HfRh (Cmcm); DFT-PBE; calculated density: 13.05 g cm⁻³; decomposition energy ΔEd (compound minus competing phases): 38 meV atom⁻¹; cohesive energy (E_coh): 6.91 eV/atom; N(EF): 0.59 per eV per atom